Computed values

At the HSE06 level, orthorhombic Ti₃Sn₇O₂₀ [Cmmm] shows a computed least direct gap of 3.70 eV and a computed band gap with spin-orbit coupling of 3.71 eV.